Computed values

compound	symmetry	case	method	formation energy [eV atom⁻¹]
strontium telluride SrTe<sub>2</sub>	Pa-3, No. 205	-	r2SCAN+rVV10	-1.24
Zn2Al2S5	P21	-	r²SCAN	-1.15
L10 TiGa	P4/mmm	-	LDA	-0.54
RuZn15Sn16Sb32	P-4	-	GGA-PBEsol	0.01
SrPO3F	P21/c	-	HSE	-3.00
orthorhombic zinc tin nitride	Pna2<sub>1</sub>, No. 33	-	r2SCAN+rVV10	-0.15
La<sub>3</sub>SiCl<sub>3</sub>	I4<sub>1</sub>32, No. 214	-	r²SCAN	-1.96
Sn<sub>2</sub>NbAsP<sub>6</sub>O<sub>24</sub>	R3, No. 146	-	r2SCANh	-2.24
Lu<sub>8</sub>TiGe<sub>3</sub>O<sub>20</sub>	P1, No. 1	non-spin-polarized	r²SCAN	-3.26
Ba<sub>2</sub>PbB<sub>6</sub>O<sub>12</sub>	R-3, No. 148	-	r²SCAN	-2.68
trirutile Cr<sub>2</sub>TeO<sub>6</sub>	-	-	HSE	-1.78
Si3P4	I-42m	-	r²SCAN	-0.15